Calculated properties

r2SCAN predicts that rhombohedral VCr3Mg2S8 (R-3m, No. 166) has an average volume per atom of 19.0 Å³/atom.

r2SCAN gives VCr2CAs (Cmcm) a maximum local magnetic moment of 2.18 μ_B, a net magnetization of 0.00 T, an absolute value of the spin polarization at E_F of 0.00 % and a lowest energy among non-FM spin configurations, referenced to FM of -170 meV per magnetic atom.

r2SCAN predicts that monoclinic Ir4Ge3 (C2/m, No. 12) has a formation enthalpy of -0.23 eV atom⁻¹.

r2SCAN predicts that monoclinic InCu2LaO5 (Pc, No. 7) has a maximum local magnetic moment of 0.64 μ_B, a net magnetization of 0.00 T and a lowest energy among non-FM spin configurations, referenced to FM of -1 meV per magnetic atom.

r2SCAN+rVV10 gives Ni2GeTe5 (Pm) an average volume per atom of 24.1 Å³/atom.

HSE06 predicts that RhVO4 (P-1) has a theoretical direct band gap of 1.36 eV.

r2SCAN gives cubic PtSi2 (Fm-3m, No. 225) (ISPIN = 1) an average volume per atom of 16.0 Å³/atom.

DD-RSH-CAM with spin-orbit coupling predicts that orthorhombic Ba2Sr3B3O9Br (C2221, No. 20) has a theoretical bandgap difference (lowest direct − fundamental, DD-RSH-CAM) of 0.10 eV.